Computed values

When ScHfFe4 [P63mc] is calculated with DFT-r2SCAN, the average volume per atom is 15 Å³ per atom.